Computed values

When the (101) face of Zn5Zr4Ca [P4/mmm, no. 123] (film thickness 6.6 Å) is calculated with HSE06, the WF is 3.60 eV. When the (110) face of AlGaNAs [P222_1, no. 17] (film thickness 7.1 Å) is calculated with HSE06, the electron affinity is 3.92 eV. We ran AM05 on In at the Si position in gupeiite (Fe3Si) (25% In doping) and found that its N(E) within ~0.4 eV of E_F is 0.914 states/eV per atom, its spin polarization near E_F is -8.51 %, its net spin magnetic moment per cell is 21.11 μ_B and its maximum atom-resolved spin moment is 2.558 μ_B. We ran r2SCAN+rVV10 on the (010) face of Mn2ScYCSi2 [Cm, no. 8] (film thickness 7.4 Å) and found that its N(E) within ~0.2 eV of E_F is 0.555 states/eV per atom, its spin polarization near E_F is -7.83 % and its maximum atom-resolved spin moment is 2.890 μ_B. When In2AuBaSi [I4mm, no. 107] is calculated with r2SCAN+SOC (remark: doubtful: it includes the strain energy of another functional's geometry), the enthalpy of formation is -0.55 eV/atom. We ran GGA-PBEsol on S at the I position in MgCsI3 [P6_3/mmc, no. 194] (1-in-18 replacement) and found that its net spin magnetic moment per cell is 0.999 μ_B and its maximum atom-resolved spin moment is 0.401 μ_B. We ran BEEF-vdW on the (10-10) face of Ga4Cu2NiSr [R-3m, no. 166] (film thickness 4.7 Å) (remark: doubtful) and found that its N(E) within ~0.2 eV of E_F is 0.404 states/eV per atom. We ran MACE-MPA-0 (machine-learned potential) on Y at the Hf position in Zr3HfSTe7 [P3m1, no. 156] (1-in-4 replacement) (remark: doubtful: it includes the strain energy of another functional's geometry) and found that its substitution energy E_sub is -0.52 eV. We ran HSE06 on the (100) face of In3AsSSe2 [Pmn2_1, no. 31] (film thickness 10.3 Å) and found that its calculated bandgap is 1.82 eV. We ran r²SCAN on a neutral Sr interstitial in Sr2Cu4ZnSi3 [P-4m2] (30-atom cell) and found that its largest displacement of a host atom is 1.155 Å. We ran HSE06 on the (100) face of Pd2LaMg2 [I4/mmm, no. 139] (film thickness 4.1 Å) (remark: doubtful) and found that its WF is 3.36 eV. When Cu6Ni5 [C2/m, no. 12] is calculated with r²SCAN, the cell volume per atom is 10.9 Å^3/atom.